DFT results

r2SCAN+rVV10 gives Ti3ReAu2 (P4/mmm) an atomic volume of 16.2 A^3/atom.
PBEsol predicts that TaVPd2 (P4mm) has an atomic volume of 15.0 A^3/atom.
r²SCAN gives PtNi3Ge2Si2 (Amm2) an electron-phonon resistivity at 300 K of 15.5 micro-ohm cm.
MACE-MPA-0 (machine-learned potential) gives KTlGe2Br6 (R3) an atomic volume of 38.7 A^3/atom.
PBEsol gives alpha-B (R-3m) (+1.5% uniaxial strain along [11-20]) a strain-induced change in total energy of 2.052 meV/atom and a uniaxial stress σ (positive in tension) of 5.942 GPa.
HISS predicts that Fe2BiSbO8 (Immm) (remark: not the ground state; doubtful: the cell and its end members may not have kept one structure) has a formation energy referenced to the Cmmm phases of FeBiO4 and FeSbO4 of 3.225 meV/atom.
r²SCAN gives TaPtCu (P-6m2) (remark: doubtful) an electron-phonon resistivity at 300 K of 22.5 micro-ohm cm.
PBEsol predicts that Hg2SeTe (P3m1) has an atomic volume of 31.6 A^3/atom.
PET-OMAD-S (machine-learned potential) gives MgCdZnS3 (R3m) a lowest q = 0 optical phonon frequency ν_opt (minus sign if imaginary) of 44.17 1/cm, a mean phonon thermal conductivity κ_ph at a temperature of 300 K of 8.319 W m⁻¹ K⁻¹, a phonon thermal conductivity κ_ph in the plane normal to c at room temperature of 9.551 W m⁻¹ K⁻¹, a lattice contribution to the c-axis thermal conductivity at room temperature of 5.854 W m⁻¹ K⁻¹ and an isotopically pure lattice thermal conductivity κ_pure at room temperature, averaged over x, y and z of 8.614 W m⁻¹ K⁻¹.
GLLB-SC gives MgZn5Se6 (P3m1) a hole effective mass m_h* harmonically averaged over directions of 0.374 m₀.
LDA gives L11 PdPt (R-3m) (remark: doubtful: it includes the strain energy of another functional's geometry) a formation energy of -0.02 eV atom⁻¹.
PBEsol predicts that GdCuOSe (P4/nmm) (under uniaxial strain of +1.5% in the [100] direction) has a computed E_gap of 1.00 eV.
r²SCAN gives TaPd (P4/nmm) (under uniaxial strain of +1.6% in the [100] direction) a lowest q = 0 optical phonon frequency ν_opt (minus sign if imaginary) of 130.9 1/cm.
PBEsol predicts that Rb2CsTeH (P4/mmm) has a formation energy of -0.68 eV atom⁻¹.
PET-OMat-S (machine-learned potential) gives KLi2P (R3m) (remark: without LO-TO splitting) a highest optical phonon frequency at Γ of 457 1/cm.
rVV10 predicts that InAlO2 (Cm) has a mean distance between the oxygen site and the 2 closest atoms of 1.792 angstrom.
HSE06 gives RbKNa2S2 (P4mm) a computed E_gap of 3.44 eV.
mBEEF predicts that AlB4N4P (R3m) ([11-20]–[1-100] shear strain: +1.2%) (remark: doubtful: so small a gap may close between the k-points) has a computed E_gap of 0.08 eV.
When MnRh (tetragonal CuAu (L1_0) type, P4/mmm) is measured, the ordered moment is 2.3 μB (for Mn, 77 K, neutron diffraction). LDA predicts that MnRh (Pm-3m) (remark: not the ground state) has an electronic density of states near the Fermi level (within about 0.4 eV) of 1.240 states/eV per atom and a maximum local spin moment of 3.297 μ_B.
PET-MAD-S 1.6 (machine-learned potential) predicts that BaCaNb2B8 (Immm) has a G_H of 150.4 GPa, an aggregate Young's modulus Y (VRH) of 345.9 GPa, a frequency of the highest optical mode at Γ in the computed cell of 785.3 1/cm, a formation energy referenced to the P6/mmm phases of CaNbB4 and BaNbB4 of 58.87 meV/atom, a Poisson's ratio (Hill) of 0.150 and a longitudinal sound speed in the polycrystalline material of 8.100 km s⁻¹.
PBEsol gives Ba2HfTiRh2As4 (C222) an incompressibility of 76 GPa.
PBEsol+DMFT predicts that CoTe5 (P2/m) (at 2 gigapascals) has a largest long-lived d-shell local moment in the paramagnetic state of 0.319 μ_B, a highest instantaneous on-site magnetic moment of the d electrons of 1.349 μ_B and a mass enhancement m*/m of 1.256.
rSCAN predicts that MgLaZn2Cd (I-4m2) has a computed E_gap of 0.00 eV.
r²SCAN predicts that LiZn2GaS4 (I-42m) has a CBM effective mass of 0.25 m₀.